DFT results

alpha-PbSnF4 was studied in r²SCAN+rVV10, where its calculated minimum direct energy gap equals 3.79 eV. Experimentally, PbSnF4 (fluorite, Fm-3m) has a band gap of 3.5 eV (quenched to room temperature). Within HSE06, cubic Na3Sb (space group Fm-3m) is found to have a calculated minimum direct energy gap of 1.09 eV and a calculated band gap with SOC of 0.89 eV. When Na3Sb (hexagonal, Na3As type, P63/mmc) is measured, the band gap is 1.1 eV (n-type). Within HSE06, PbPoF6 (space group R-3) is found to have a calculated minimum direct energy gap of 5.31 eV. Within HSE06, In2Sb2Te3Se2 (space group R-3m) is found to have a calculated minimum direct energy gap of 0.42 eV.